a free-standing (100) film of 8 cation layers cut from polar orthorhombic (Pca21) ZrO2, polar axis c, bare by one-shot HSE06 on r2SCAN+rVV10 orbitals and geometries (remark: this method missed its lab check; the k-mesh can miss a band edge) → ionisation energy from the bulk band edge (mean of both faces) 8.54 eV
gas-phase dissociative ionization e⁻ + Pd(allyl)H → PdH⁺ + allyl + 2 e⁻ by ωB97M-V//ωB97X-D3(BJ) (remark: not checked against measurements) → 0 K thermochemical limit for the reaction 10.54 eV
scission of surface-bound Al(CH2CHCH2)(CH3)2 into surface-bound Al(CH2CHCH2)(CH3) and CH3 on the Al/Co termination of CoAl(110) by rev-vdW-DF2 (remark: this method puts whole depositions too far uphill; a bond is so stretched that an adsorbate may be little more than its pieces) → ΔE_rxn (species adsorbed separately) -0.48 eV
H interstitial in amorphous In-Ga-O (In:Ga = 3:1), 180-atom model no. 5 by DD-PBE0 (remark: a learned potential made the glass; the activation energy is too high, to judge by measurements) → Em (long-range, from the deepest site), q = +1 1.61 eV
Hf-substituted Ruddlesden-Popper Sr3Ti2O7 (1 Hf on Ti sites per 2 f.u.), stress-free, space group C2, the ideal Ruddlesden-Popper cell's axes a ≤ b by DFT (PBEsol) (remark: not checked against measurements; its symmetry isn't settled) → a 3.918 Å, b-axis length 3.918 Å, unit cell parameter c 20.544 Å, volume per formula unit 157.68 Å3, mean interoctahedral B–X–B bond angle 171.2 deg
AlB2-type ScB2 by DFT (r2SCAN) → a 3.142 Å, unit-cell parameter c 3.526 Å; vs expt.: a = 3.148 Å (AlB2 type, X-ray powder diffraction)
the gas-phase dissociative ionization e⁻ + CHF2CF2 → C2F4⁺ + H + 2 e⁻, parent molecule: 1,1,2,2-tetrafluoroethyl radical by r2SCAN-D4//ωB97X-D3(BJ) (remark: not checked against measurements) → 0 K thermochemical limit for the reaction 11.78 eV
bare Si0.5Ge0.5(100), with buckled dimers (p(2×2)), Si atom (in H2ISi; bonded to 2 H and I, and to Ge of the surface) of reacted SiH2I2 (split into H2ISi (on Ge and Si) and I (on Si)), coverage 0.82 per nm² by r2SCAN ΔSCF on r2SCAN+rVV10 geometries (remark: not checked against measurements; one random arrangement of the alloy; other products may be lower) → initial-state Si 2p3/2 binding-energy shift vs. Si bound to 2 H and 2 I in SiH2I2(g) 0.02 eV
wurtzite ZnO [P63mc], fluorine interstitial, charge state -1 by DFT (r2SCAN) → smallest eigenvalue of the on-site force-constant matrix of F 8.3 eV/Å², on-site force constant of F along the intermediate principal axis 11.9 eV/Å², largest eigenvalue of the on-site force-constant matrix of F 11.9 eV/Å²
amorphous indium gallium zinc oxide with an atomic ratio of In:Ga:Zn = 1:4:1, In atom (bonded to 6 O; 3.96 Å from the defect) at an O vacancy holding one H (charge +1; as H on metal; the missing O was bonded to 1 In and 2 Ga; nearest metals Ga at 1.7 Å, Ga at 1.9 Å, In at 2.2 Å, Ga at 3.4 Å and In at 3.4 Å) by DFT (r2SCAN) (remark: such values missed their lab check, which had only other elements; a learned potential made the glass) → ¹¹⁵In C_Q -129 MHz, EFG asymmetry parameter η 0.39
gaseous Ti(C7H7)(C5H5) (C7H7 has SMILES C1=CC=C[CH-]C=C1), from the crystal with space group Pnma, 4 formula units per primitive cell, hypothetical packing copied from the Zr analogue by r2SCAN on geometries relaxed in each spin → energy of the S = 1 state relative to the S = 0 state 102 kJ/mol
an adlayer of CH3 on Si/Ti-terminated C54-TiSi2(131) (axes a < b < c), 1.11 nm² cell by rev-vdW-DF2 → eΦ at an adsorbate coverage of 0.9 per nm² 4.18 eV, adsorbate Bader charge, averaged over the adlayer, at 0.9 adsorbates/nm² -0.68 e, eΦ at an adsorbate coverage of 2.7 per nm² 3.89 eV, adsorbate Bader charge, averaged over the adlayer, at 2.7 adsorbates/nm² -0.69 e, eΦ at an adsorbate coverage of 5.4 per nm² 3.49 eV, adsorbate Bader charge, averaged over the adlayer, at 5.4 adsorbates/nm² -0.70 e
amorphous indium gallium zinc oxide with an atomic ratio of In:Ga:Zn = 5:1:6, Zn atom (bonded to 4 O at 1.92 to 2.08 Å) (the higher in coupling of 2 such), quenched sample no. 3, free of defects by HSE06 on r2SCAN geometries (remark: such values missed their lab check; a learned potential made the glass) → electric quadrupole interaction constant C_Q(⁶⁷Zn) 22.7 MHz
the aqueous cleavage of the Si-N bond of Si(OH)3-NHSiH3 (a cluster model of silicon nitride) by HF with HCl, 3 further explicit waters, etchant at 1 mol/L, its parts already together, associative path by PBE0-D3(BJ)/SMD//B3LYP-D4 (remark: this method missed its lab check) → Gibbs free energy of the reactant complex relative to the separated reactants at 25 °C -0.7 kJ mol⁻¹, Gibbs free energy of the first transition state (Si-F bond formation and H transfer) relative to the separated reactants at 25 °C 26.4 kJ mol⁻¹, relative Gibbs energy of the intermediate adduct (25 °C, separated reactants taken as zero) -19.5 kJ mol⁻¹, Gibbs free energy of TS2 (Si–N bond cleavage) relative to the separated reactants at 25 °C -4.3 kJ mol⁻¹, Gibbs free energy of the product complex relative to the separated reactants at 25 °C -77.1 kJ mol⁻¹
antipolar Hf0.5Zr0.5O2 (orthorhombic, Pbca, No. 61) with cation-site occupancies of 12.5% La and 6.25% Si and a compensating O-site vacancy fraction of 3.12%, unstressed, disorder represented by a single Hf13Zr13La4Si2O62 quasirandom cell by HSE06 on r2SCAN+rVV10 geometries (remark: not checked against measurements) → relative energy with respect to the ferroelectric Pca2_1 phase 6.3 meV per formula unit
an antiparallel bilayer of MoSe2 on WSe2 in AbA AcA stacking, sites lettered from the bottom, anions in capitals, strained to a common lattice by HSE06-D3(BJ) on r2SCAN+rVV10 geometries (remark: not checked against measurements; sensitive to the layer spacing, which this method didn't relax) → energy relative to AbA BaB stacking 138.09 meV per unit cell
gas-phase DEA pathway of Mo(CO)2 with Mo(CO)⁻ as the ionic fragment and CO as the neutral fragment by CCSD(T)//ωB97X-D3(BJ) (remark: not checked against measurements; a ground state's spin is unsure) → 0 K thermochemical limit for the reaction 0.71 eV
L12 LaSn3 [Pm-3m] by DFT (r2SCAN) (remark: not checked against measurements; the lattice has imaginary phonons at 295 K in one or more functionals) → La s contribution to the projected density of states at the Fermi level 1 %, La p-state weight in the summed PDOS at EF 1 %, La-d fraction of the projected DOS at the Fermi energy 18 %, La-f fraction of the projected DOS at the Fermi energy 9 %, Sn s contribution to the projected density of states at the Fermi level 10 %, Sn p-state weight in the summed PDOS at EF 59 %
ZrCp(NMe2)3 adsorbed on TiN(111), with a full layer of O in the places of the next N, and H on one O in three, coverage 0.62 per nm², intact by r2SCAN+rVV10 (remark: an idealized termination; at best metastable, as a reacted form is lower in r2SCAN+rVV10) → closest-contact distance between adsorbate C and surface H atoms not bonded to each other 2.32 Å, largest Δr(Zr–C) upon adsorption 0.052 Å, largest Δr(Zr–N) upon adsorption -0.013 Å, largest change in C-C bond length on adsorption 0.011 Å
gas-phase dissociative ionization e⁻ + HfI(NMe2)3 → HfI(NMe2)2⁺ + NMe2 + 2 e⁻ by ωB97M-V//ωB97X-D3(BJ) (remark: not checked against measurements) → 0 K thermochemical limit for the reaction 10.24 eV
ligand-exchange pathway from AlCl3 + Zn(C2H5)2 to Al(C2H5)Cl2 + Zn(C2H5)Cl in the gas phase by PBE0-D3(BJ)//ωB97X-D3(BJ) (remark: not checked against measurements) → enthalpy of reaction at 298 K -28.1 kJ mol⁻¹
bare W(110), reaction [C8H18O3P]H* + HfCp(NMe2)3 → [C8H18O3P]Hf(C5H5)(NMe2)2* + HNMe2 (HfCp(NMe2)3 = (cyclopentadienyl)tris(dimethylamido)hafnium) at a full inhibitor layer of octylphosphonic acid (bound by OctPO3H2 → PC8H18O3* + ½ H2; 5.4 per nm²), 1.48 nm² cell by optB88-vdW//r2SCAN+rVV10 (remark: not checked against measurements; from a constrained structure, not a true saddle) → saddle-point energy relative to the isolated reactants 9.14 eV, ETS − EIS, with the adsorbed state as initial state (IS) 9.96 eV
amorphous indium gallium zinc oxide with an atomic ratio of In:Ga:Zn = 2:1:2, O atom (bonded to 2 In and 2 Zn at 1.94 to 2.45 Å), quenched sample no. 1, free of defects by LAK on r2SCAN geometries (remark: such values missed their lab check; a learned potential made the glass; the sign means little, as η is near 1) → oxygen-17 quadrupolar coupling C_Q -0.74 MHz
Cu_Al substitution at the Σ3 (111)[1-10] STGB in CsCl-type RuAl, 1.62 at/nm² of solute by RPBE (remark: not checked against measurements) → segregation energy relative to the equivalent site in bulk RuAl (negative if bound), most stable site -0.60 eV
hydrogenated amorphous silicon carbon nitride (SiCN:H) with 39 at.% H (model composition Si36N22C28H54), reaction Si-CH3 + H2 → Si-H + CH4 of one molecule with one Si-CH3 bond, single typical site, bond length 1.88 Å, first shell of target Si: 4 C, of leaving C: 3 H and 1 Si, angles to the bond at C: 107°, 113°, 115° by PBE0-D3(BJ) on r2SCAN+rVV10 geometries (remark: not checked against measurements; the glass is a bond-switching model) → initial-state energy (molecule next to the bond) referenced to the free gas and the bare glass -0.14 eV
amorphous Ga2O3, O atom (bonded to 3 Ga at 1.83 to 1.98 Å) (the lower in coupling of 2 such), quenched sample no. 1, free of defects by r2SCAN with semicore states (remark: such values missed their lab check; a learned potential made the glass) → oxygen-17 quadrupolar coupling C_Q 5.51 MHz
tetragonal SrTiO3 [I4/mcm], titanium vacancy defect, charge -3, spin 1/2, about C1 symmetry, nucleus: O with 2 Ti at 1.88 to 2.05 Å and 2 Sr at 2.58 to 2.60 Å, 2.79 Å from the atom with the most spin by r2SCAN on HSE06 geometries (remark: this charge is never the stable one; some of the distortion may be the host's own; in a test radical the isotropic part was over 25% off the all-electron value) → Fermi contact hyperfine coupling a_iso of ¹⁷O -3.25 MHz, axial component of the ¹⁷O hyperfine tensor, (A∥ − A_iso)/2 -3.68 MHz
tetragonal rutile SnO2, silicon substituting for tin, charge +1, spin 1/2, about C2v symmetry, nucleus: Sn with 6 O at 2.05 to 2.14 Å, 4.13 Å from the atom with the most spin, mean of 4 alike by hybrid DFT (HSE06) (remark: the isotropic part lacks core polarization) → a_iso(¹¹⁹Sn) 7.44 MHz, axial hyperfine parameter b(¹¹⁹Sn) in A∥ = a + 2b -0.40 MHz
aqueous-phase attack of the HF2⁻ ion that cleaves the Si–N bond of Si(NH2)F2-NH2 (a cluster representing silicon nitride), 3 additional explicit water molecules, 1 M etchant, associative mechanism by r2SCAN-D4/SMD//B3LYP-D4 (remark: this method missed its lab check) → Gibbs free energy change for forming the third intermediate (adduct) from the isolated reactants at 25 °C -60.6 kJ mol⁻¹, free energy of the Si–N bond-breaking transition state TS4 relative to the isolated reactants at 25 °C -30.1 kJ mol⁻¹, Gibbs free energy of the product complex relative to the separated reactants at 25 °C -109.7 kJ mol⁻¹
monoclinic β-Ga2O3 (C2/m) with 1.67% of the Ga atoms replaced by Al (6.3×10²⁰ cm⁻³), periodic array of neutral dopants, site beside 6 O, at the undoped r2SCAN lattice, site symmetry m by DFT (r2SCAN) (remark: not checked against measurements; another form is close in energy, and other methods may prefer it) → lattice strain along a if the cell were freed -0.077 %, lattice strain along b if the cell were freed -0.093 %, lattice strain normal to a and b if the cell were freed -0.060 %, linear lattice strain per unit dopant concentration -1.21 Å3, theoretical ΔEg from dopant-induced strain only 0.018 eV
shorted capacitor of wurtzite Al0.67Sc0.33N (0001) on Ti-ended TiN(111) and under Al(111), 8 cation planes thick, ordered alloy with zigzag chains of the rarer cation, rock-salt TiN and fcc Al strained to fit the film, abrupt single-domain model, polarized toward the top interface, at the interface that the polarization points toward by r2SCAN+rVV10 (remark: not checked against measurements; the bottom electrode is strained by up to 5.6%) → distance between the film's outermost cation plane and the first electrode plane 2.68 Å, buckling of the first electrode layer 0.02 Å, areal Bader charge density of the nearer half of the electrode -3.05 e/nm², average Bader charge of the film's outermost N atoms -2.24 e, maximum vertical offset Δz of the film's N from its outermost cations (positive toward the electrode) -0.54 Å
β-Si3N4 [P63/m], Sn on Si's site, charge -2, Sn relaxed off the site, like an interstitial beside a vacancy, no free-carrier scattering, 1e20 defects/cm³ by r2SCAN + T-matrix and Boltzmann transport (remark: this method missed its lab check on dopants that give free carriers; the defect's scattering is probably a little low; this method makes the pure crystal's conductivity far too high) → average rate of phonon scattering by defects at 2 THz from bond-stiffness changes alone 1.1 ns⁻¹, average rate of phonon scattering by defects at 3 THz from bond-stiffness changes alone 18 ns⁻¹, average rate of phonon scattering by defects at 4 THz from bond-stiffness changes alone 20 ns⁻¹, average rate of phonon scattering by defects at 6 THz from bond-stiffness changes alone 180 ns⁻¹, average rate of phonon scattering by defects at 8 THz from bond-stiffness changes alone 170 ns⁻¹, average rate of phonon scattering by defects at 12 THz from bond-stiffness changes alone 160 ns⁻¹